Within r2SCAN, Ba3ScTa2O9 in #164 is found to have a ratio of absorption cross-section to particle volume for a small sphere suspended in water at wavelengths of 400 to 700 nm of 1.7 μm²/μm³ and a ratio of absorption cross-section to particle volume for a small sphere suspended in water at wavelengths of 700 to 1350 nm of 23 μm²/μm³.

Within r2SCAN, ThCu4Au in F-43m is found to have a ratio of absorption cross-section to particle volume for a small sphere suspended in water at wavelengths of 400 to 700 nm of 14 μm²/μm³ and a ratio of absorption cross-section to particle volume for a small sphere suspended in water at wavelengths of 700 to 1350 nm of 4.3 μm²/μm³.

CaLa3Zn2 in P4/mmm was studied in r2SCAN, where its ratio of absorption cross-section to particle volume for a small sphere suspended in water at wavelengths of 400 to 700 nm equals 23 μm²/μm³ and its ratio of absorption cross-section to particle volume for a small sphere suspended in water at wavelengths of 700 to 1350 nm equals 4.3 μm²/μm³.

Within r²SCAN+rVV10, AuIn2Te in #166 is found to have a ratio of absorption cross-section to particle volume for a small sphere suspended in water at wavelengths of 400 to 700 nm of 15 μm²/μm³ and a ratio of absorption cross-section to particle volume for a small sphere suspended in water at wavelengths of 700 to 1350 nm of 3.5 μm²/μm³.

Within r2SCAN, SrRhIr in #74 is found to have a ratio of absorption cross-section to particle volume for a small sphere suspended in water at wavelengths of 400 to 700 nm of 17 μm²/μm³ and a ratio of absorption cross-section to particle volume for a small sphere suspended in water at wavelengths of 700 to 1350 nm of 2.9 μm²/μm³.

Within r2SCAN, ScPdZn4 in F-43m is found to have a ratio of absorption cross-section to particle volume for a small sphere suspended in water at wavelengths of 400 to 700 nm of 14 μm²/μm³ and a ratio of absorption cross-section to particle volume for a small sphere suspended in water at wavelengths of 700 to 1350 nm of 2.8 μm²/μm³.

Within r2SCAN, Y2PdSi3 in #44 is found to have a ratio of absorption cross-section to particle volume for a small sphere suspended in water at wavelengths of 400 to 700 nm of 15 μm²/μm³ and a ratio of absorption cross-section to particle volume for a small sphere suspended in water at wavelengths of 700 to 1350 nm of 5.9 μm²/μm³.

Sc3Ni3Si in #12 was studied in r2SCAN, where its ratio of absorption cross-section to particle volume for a small sphere suspended in water at wavelengths of 400 to 700 nm equals 18 μm²/μm³ and its ratio of absorption cross-section to particle volume for a small sphere suspended in water at wavelengths of 700 to 1350 nm equals 5.2 μm²/μm³.